crystal, space group, functional, remark, formation energy from the elements [eV per atom]
NaSnI3, Cmc21, r2SCAN meta-GGA, doubtful: it includes the strain energy of another functional's geometry, -1.04
hexagonal Cd5La, No. 191, optB88-vdW, -, -0.24
tetragonal Mo3Nb5, No. 123, DFT (PBEsol), -, -0.11
rhombohedral BaMg2Pt, No. 160, MACE-MPA-0 (machine-learned potential), -, -0.51